DFT results

Crystal, Case, Theory, Shortest bond from adsorbate O to surface Ir [Å]
hexafluoroacetylacetone (enol) adsorbed on bare Ir(111), "coverage 0.98 per nm², intact", vdW-DF2, 2.11